1. CrSnS2 in P2/c: DFT (r2SCAN) volume 20.8 Å3/atom